formula, system, functional, remark, result
α-cristobalite SiO2(101) with 4.9 single silanols per nm², "reaction O-SiH2(NEt2)* + NH2 → O-SiH(NEt2)* + NH3 (hydrogen abstraction by a radical; following O-H* + SiH2(NEt2)2 → O-SiH2(NEt2)* + HNEt2; the grafted Si is bonded to one O of the surface), 1.63 nm² cell", rev-vdW-DF2//r2SCAN+rVV10, not checked against measurements; no other adsorption site was searched, adsorption energy before reaction (negative if bound) -0.38 eV
otherwise hydrogen-terminated Si(001) 2x1 surface, "reaction H2O(g) → OH* + H* (dissociative adsorption) at neighbouring atoms of two dimers in one row (bare Si and bare Si), periodic surface cell, 2.36 nm²", r2SCAN+rVV10, not checked against measurements, adsorption energy before reaction (negative if bound) -0.70 eV; reaction energy (from the separated reactants to the product) -2.90 eV
clean monoclinic HfO2(-111) surface, "etch step CH2F2(g) → CH2F (on 1 Hf and 1 O) + F (on 1 Hf) (CH2F2 breaking its C-F bond), 1.31 nm^2 surface supercell", HSE06-D3(BJ)//r2SCAN+rVV10, not checked against measurements, adsorption energy before reaction (negative if bound) -0.69 eV; reaction energy (from the separated reactants to the product) -2.11 eV
otherwise H-covered Si(001)-2×1 with rebonded SB steps, "reaction SiHCl3(g) → SiHCl2* + Cl* (dissociative adsorption; SiHCl2 goes to the Ge atom and Cl to the Si atom) at two neighbouring rebonded atoms at a step's foot (bare Si and bare Ge), 4.73 nm² cell", rev-vdW-DF2//r2SCAN+rVV10, not checked against measurements, adsorption energy before reaction (negative if bound) -0.63 eV; reaction energy (from the separated reactants to the product) -2.27 eV